{"compound": "a Si dangling bond (backed by three C) with N in place of the Si near the interface of SiO2 on the polar faces of 4H-SiC", "system": "0.8 Å into the 4H-SiC from interface 1, the Si face, (0001), of 4H-SiC against SiO2", "method": "HISS", "remark": "one site in one model; the same calculation in HSE06 missed its lab check", "E(+1/0) − EV in terms of the 4H-SiC valence band edge [eV]": 1.09, "E(0/-1) − EV in terms of the 4H-SiC valence band edge [eV]": 3.58}